First-principles data

HSE06 ΔSCF on r2SCAN+rVV10 geometries gives a surface N atom (bonded to 2 Si, and to C of the adsorbate; 0.3 Å below the adsorbate-free surface's top heavy atom; one of 2 alike) beside intact adsorbed hexafluoroacetylacetone (enol) on bare β-Si3N4(0001) (coverage 0.67 per nm²) (remark: its lab check passed, but had no case like this; the surface is metastable, as it has a lower form; at best metastable, as a reacted form is lower) a core-level N 1s binding energy (from the vacuum level of the adsorbate-free surface, calibrated to one measured line) of 403.63 eV and a core-level N 1s binding-energy shift (relative to the substrate's own line) of 0.97 eV.
PBEsol ΔSCF on r2SCAN+rVV10 geometries predicts that an N atom (in C4H12N2Zr; bonded to 2 C and Zr; accepting an H bond from O) of the adsorbed product of the step O-H* + O-Zr(NMe2)3* → (O)2Zr(NMe2)2* + HNMe2 (earlier: Zr(NMe2)4 binds at O-H and loses NMe2 as HNMe2) on hydroxylated monoclinic ZrO2(-111) surface (4.5 bridging OH/nm²) (coverage 0.75 per nm²) (remark: its lab check passed, but had no case like this; the product may have lower forms) has a core-level N 1s binding energy (from the vacuum level of the adsorbate-free surface, calibrated to one measured line) of 402.52 eV.
HSE06 ΔSCF on r2SCAN+rVV10 geometries gives an N atom (in C6H18N3Zr; bonded to 2 C and Zr; one of 2 alike) of the adsorbed product of the step O-Zr(NEtMe)3* + NH3 → O-Zr(NH2)(NEtMe)2* + HNEtMe (earlier: Zr(NEtMe)4 binds at O-H and loses NEtMe as HNEtMe) on low-cristobalite SiO2 (101) facet terminated by single silanols at 4.9/nm² (coverage 0.61 per nm²) (remark: its lab check passed, but had no case like this; the product may have lower forms) a core-level N 1s binding energy (from the vacuum level of the adsorbate-free surface, calibrated to one measured line) of 402.88 eV.
HSE06 ΔSCF on r2SCAN+rVV10 geometries gives an N atom (in C4H13N2Si; bonded to 2 C and Si, and to Hf of the surface) of reacted SiH(NMe2)3 (split into C4H13N2Si (on Hf and O) and C2H6N (on Hf)) on bare monoclinic HfO2(001) (coverage 0.95 per nm²) (remark: its lab check passed, but had no case like this; the surface is metastable, as it has a lower form; other products may be lower) a core-level N 1s binding energy (from the vacuum level of the adsorbate-free surface, calibrated to one measured line) of 404.55 eV.
RPBE ΔSCF on r2SCAN+rVV10 geometries gives an N atom (in C6H18HfN3; bonded to 2 C and Hf, and to W of the surface) of the adsorbed product of the step Hf(NMe2)4 → Hf(NMe2)3* + NMe2* on W(110) with half a monolayer of O adsorbed at three-fold hollows in a (2×1) pattern (coverage 0.88 per nm²) (remark: its lab check passed, but had no case like this; the product may have lower forms) a core-level N 1s binding energy (from the Fermi level, calibrated to one measured line) of 398.38 eV.
r2SCAN ΔSCF gives an N atom (bonded to 1 Al at 1.90 Å and 4 Ti at 1.97 to 2.37 Å; bonded to the added Al; in the electrode's outer plane) at Al on Ti's site (1.0 Å outside the electrode's outer plane) in a stack of monoclinic ZrO2(010) sandwiched between TiN(001) electrodes with an excess of 5.5 O atoms/nm² (remark: atoms' shifts narrowly missed their lab check; one small model of the interface; atoms move off their sites) a core-level N 1s binding energy (from the Fermi level, calibrated to one measured line) of 396.15 eV and a core-level N 1s binding-energy shift (relative to the mean line inside the electrode without the defect) of -1.03 eV.
PBEsol ΔSCF on r2SCAN+rVV10 geometries predicts that an N atom (bonded to 2 H and N, and to Si of the surface) of intact adsorbed N2H4 on Si0.5Ge0.5(100)-p(2×2) (clean, asymmetric-dimer model) (coverage 0.82 per nm²) (remark: one random arrangement of the alloy) has a core-level N 1s binding energy (from the vacuum level of the adsorbate-free surface, calibrated to one measured line) of 406.85 eV.
PBEsol ΔSCF on r2SCAN geometries predicts that an added N atom (bonded to 3 Ti at 2.00 to 2.29 Å and 2 Zr at 2.16 to 2.39 Å; 1.4 Å outside the electrode's outer plane that the polarization points away from) at interstitial N (1.4 Å outside the electrode's outer plane that the polarization points away from) in a stack of TiN(111)/orthorhombic Hf0.5Zr0.5O2/TiN(111) stack with 5.6 additional O atoms per nm² (remark: atoms' shifts narrowly missed their lab check; one small model of the interface; the oxide has a head-to-head domain wall; includes a wider rearrangement of the stack; atoms move off their sites) has a core-level N 1s binding energy (from the Fermi level, calibrated to one measured line) of 396.76 eV, a core-level N 1s binding-energy shift (relative to the mean line inside the electrode without the defect) of -0.48 eV, an initial-state part of the N 1s shift (relative to the mean line inside the electrode without the defect) of -0.50 eV and a final-state (screening) part of the N 1s shift (relative to the mean line inside the electrode without the defect) of 0.02 eV.
RPBE ΔSCF on r2SCAN+rVV10 geometries gives an N atom (bonded to 2 C and Si, and to Cu of the surface) of intact adsorbed trimethyl(pyrrolidino)silane on bare Cu(111) (coverage 0.67 per nm²) (remark: its lab check passed, but had no case like this) a core-level N 1s binding energy (from the Fermi level, calibrated to one measured line) of 398.61 eV.